First-principles data

CH$_2$C(O)CHC(CH$_2$)O* on Ru(0001) by rev-vdW-DF2 (remark: this method missed its lab check) -> formation energy w.r.t. CH$_4$(g) + H$_2$O(g) + H$_2$(g) 3.64 eV
O interstitial in amorphous In-Zn-O (In:Zn = 1:3), at a site where it rests at charge 0 as a peroxide ion, with O bonded to Zn at 1.99 Å, In at 2.20 Å, In at 2.52 Å, and O bonded to Zn at 1.95 Å, In at 2.14 Å, Fermi level at the conduction band minimum, against ½O2 by HSE06 (remark: a learned potential made the glass; not checked against measurements, and a related check on crystals missed; a single hole may be bound too weakly; one site in one model) -> energy required to form the defect in charge state -1 0.73 eV
Al(CH3CH(CH2)CH3)(EtCp) adsorbed on Al/Ir-terminated IrAl(110) by RPBE//rev-vdW-DF2 (remark: the same calculation in rev-vdW-DF2 missed its lab check) -> formation energy, ΔE$_{form}$, using solid Al, CH$_4$ gas and H$_2$ gas as references 9.85 eV
MoH(cyclo[CCHCHCHCH])(CO)3 adsorbed on Mo(110) by optB88-vdW//rev-vdW-DF2 (remark: the same calculation in rev-vdW-DF2 missed its lab check; some starts fell apart, so it may be short-lived) -> E$_f$ (vs. Mo(s), CH$_4$(g), H$_2$O(g), H$_2$(g)) 6.55 eV